RuFeY (space group Imma) by r²SCAN -> elastic constant C44 55.3 GPa, elastic constant C55 61.9 GPa, elastic constant C66 40.5 GPa
MgZr2Pd2 (space group P4/mbm) by r²SCAN -> Fermi-level DOS projected onto Zr 4d orbitals (per eV per Zr atom) 0.99, Fermi-level DOS projected onto Pd 4d orbitals (per eV per Pd atom) 0.12
Rb2MnF5 (space group P4/mmm) by r²SCAN+U shifted to the HSE06 gap -> ordinary refractive index at 589 nm 1.46, refractive index at 589 nm for light polarized along c 1.42
Ga₃Y (space group R3̄m) by r²SCAN -> Fermi-level DOS projected onto Y 4d orbitals (per eV per Y atom) 0.40, Fermi-level DOS projected onto Ga 4s orbitals (per eV per Ga atom) 0.044, Fermi-level DOS projected onto Ga 4p orbitals (per eV per Ga atom) 0.21
silver nitrate (AgNO₃) (space group R3̄c) by r²SCAN with spin–orbit coupling -> r2SCAN band gap with spin-orbit coupling 2.04 eV
AgBa₄AsI₂ (space group P2/m) by r²SCAN+rVV10 -> formation energy -1.28 eV atom⁻¹
Ir₂WNb (space group Pmmm) by r²SCAN -> interband part of Im ε(ω) at a photon energy of 0.5 eV 23, interband part of Im ε(ω) at a photon energy of 0.75 eV 14, interband part of Im ε(ω) at a photon energy of 1 eV 12, interband part of Im ε(ω) at a photon energy of 1.25 eV 11, interband part of Im ε(ω) at a photon energy of 1.5 eV 17, interband part of Im ε(ω) at a photon energy of 2 eV 27
SmNiGa2 (space group Cmmm) by r²SCAN (remark: 4f levels left out) -> calculated band gap 0.00 eV
C12H36Cl2P4W (space group I-42m) by r²SCAN+rVV10 -> hole effective mass in the ab plane 23 m_e, effective mass of holes in the c direction 18 m_e
Bi₃InPd₄Sr₂ (space group P4̄m2) by r²SCAN+rVV10 -> Vzz(Sr) -1.11 ×10²¹ V/m², ηQ(Sr) 0.65, absolute value of eQV_zz/h at the strontium nucleus 8.17 MHz, highest Sr NQR frequency 1.31 MHz, Vzz(In) -6.02 ×10²¹ V/m², ηQ(In) 0.00
La₂C₂Te (space group C2/c) by r²SCAN -> shear modulus G 27.7 GPa, Young's modulus (Y) 73.0 GPa, Poisson's ratio (μ) 0.32, density 5.94 g/cm3, bulk modulus of elasticity 66.2 GPa, universal elastic anisotropy index 3.1
Al₄AuNiY₂ (space group Amm2) by r²SCAN -> dNN(Ni–Al) 2.46 Å, dNN(Au–Al) 2.60 Å, dNN(Y–Ni) 2.83 Å, dNN(Y–Au) 2.90 Å
Sc₂Ge₅ (space group Pmmn) by r²SCAN (remark: metallic, and in good metals electrons carry most of the heat) -> K/μ 1.44, longitudinal sound velocity 5.32 km s⁻¹, vt 3.20 km s⁻¹, vm 3.54 km s⁻¹, θ_Debye 399 K, lower limit of lattice thermal conductivity 0.94 W/(m K)
NpRbF₆ (space group R3̄) by r²SCAN+U -> Np-projected spin moment magnitude from a calculation with spin-orbit coupling 1.66 μ_B, net spin magnetic moment including spin–orbit interaction 1.88 μB per formula unit
Ir₅W₄V (space group P4/mmm) by r²SCAN -> formation energy -0.34 eV atom⁻¹
SnAg₃Ca₄ (space group R3̄m), 119Sn Mössbauer spectrum by r²SCAN -> Sn isomer shift δ (vs. CaSnO₃ or SnO₂) 1.98 mm/s, QS(Sn) -0.07 mm/s, Vzz(Sn) 0.83 ×10²¹ V/m², ηQ(Sn) 0.00
GaMoCo₂ (space group P4/mmm) by r²SCAN -> ⟨q_Bader⟩(Co) -0.33 e, ⟨q_Bader⟩(Mo) 0.46 e, ⟨q_Bader⟩(Ga) 0.20 e
Ir₉Zr₂Mg (space group P4/mmm) by r²SCAN -> ⟨q_Bader⟩(Mg) 1.65 e, ⟨q_Bader⟩(Zr) 1.86 e, ⟨q_Bader⟩(Ir) -0.60 e
CoRuS2 (space group P-4m2) by r²SCAN+rVV10 -> lightness in the CIE L*a*b* color space 75, a* coordinate in CIELAB color space -2, b* coordinate in CIELAB colour space 4, chroma in the CIE L*a*b* colour space 5
Ga₃AuCu₄La₂ (space group P4̄m2) by r²SCAN -> spectral extent of optical hyperbolicity 0.00 eV, mean interband ε″ (800–2500 nm) 41
kroehnkite Na₂Cu(SO₄)₂·2H₂O by r²SCAN+U -> number of electrons in occupied 3d states per Cu atom 9.2, DOS-weighted average of E − E_VBM over occupied Cu 3d states -3.20 eV, number of electrons in occupied 1s states per H atom 0.4, DOS-weighted average of E − E_VBM over occupied H 1s states -7.50 eV, number of electrons in occupied 3p states per S atom 1.2, DOS-weighted average of E − E_VBM over occupied S 3p states -6.03 eV
Ni5Ir (space group Amm2) by r²SCAN -> product of resistivity and electron mean free path along the least favourable axis 11.8 ×10⁻¹⁶ Ω m², spin polarization of the current 48 %
Co₂MoGe₃ (space group Pmc2₁) by r²SCAN -> density of states at the Fermi level 0.40 per eV per atom
cobalt trifluoride (CoF₃) (space group I4/mcm) by r²SCAN+U -> energy separation to the next valence band of the same spin 0.00 eV